DFT results

formula	system	theory	remark	slab energy in excess of the bulk crystal and free H<sub>2</sub>O at 0 K, divided by the total area of both surfaces [J/m2]	formation energy relative to monoclinic P21/c bulk and gas-phase H<sub>2</sub>O at 0 K [meV per cation]
freestanding HfO<sub>2</sub> membrane with (101) faces and 8 cation layers, derived from the polar oIII polymorph (Pca2_1)	polar along c, each face carrying 5 H<sub>2</sub>O per 36 Å² surface cell	one-shot HSE06 on r²SCAN+rVV10 orbitals and geometries	not checked against measurements; includes the effect of the field from its faces' net charge; it may have no barrier to the lower form; only metastable	-0.380	-36.2